r²SCAN run on K2Ba2SCl4 (Pmm2, orthorhombic) finished: magnetic moment per atom = 0.00 Bohr magnetons per atom